r2SCAN+rVV10 on rev-vdW-DF2 geometries predicts that an ordered monolayer of the amine C6H7N (R-NH2 → RNH2*, R = phenyl) on adsorbate-free AlN(10-10) (areal density 2.59 nm⁻², 2-molecule supercell) (remark: this kind of calculation missed its lab check; such changes were mostly too negative; protons moved, so the layer isn't quite the equation's product) has a WF shift vs. uncoated substrate (flat-band vacuum-level step) of -0.82 eV. optB88-vdW on rev-vdW-DF2 geometries gives an ordered monolayer of the thiol C8H18S (R-SH → RS* + ½ H2, R = octyl) on bare CoSi2(111), ending in a Si-Co-Si trilayer (areal density 5.47 nm⁻², 2-molecule supercell) (remark: this kind of calculation missed its lab check; such changes were mostly too negative; noisy by about 0.05 eV) a work function change upon coating of -2.35 eV.